First-principles data

compound, symmetry, functional, bulk modulus B0 [GPa], experimental value
hexagonal AuScO2 (gold scandium oxide), P63/mmc, r2SCAN, 150, -
triclinic ScV2O6 (scandium vanadium oxide), P1, r2SCAN+U, 143, -
monoclinic NaLi2ErI6 (sodium lithium erbium iodide), C2, r2SCAN+rVV10, 15, -
tetragonal Th5BS4, I4/m, r2SCAN, 116, -
orthorhombic intermetallic BaSrPtZn, Amm2, r2SCAN, 32, -
rhombohedral intermetallic Fe4Ni, R-3m, r2SCAN, 180, "Fe0.8Ni0.2 (alloy, ε (hcp), P63/mmc): bulk modulus 171.8 GPa (high-pressure phase, extrapolated to zero pressure, diamond-anvil XRD)"
MoPd7, I4/mmm, r2SCAN, 199, -
trigonal Co4H (cobalt hydride), P-3m1, r2SCAN, 218, -
cubic Ru2VSi (ruthenium vanadium silicide), Fm-3m, r2SCAN, 274, -
rhombohedral intermetallic Ce2Co15Al2, R-3m, r2SCAN, 153, -
rhombohedral Na4Cu3FeO8 (sodium copper iron oxide), R-3m, r2SCAN+U, 126, -
monoclinic Pd3Te4 (palladium telluride), C2/m, r2SCAN, 78, -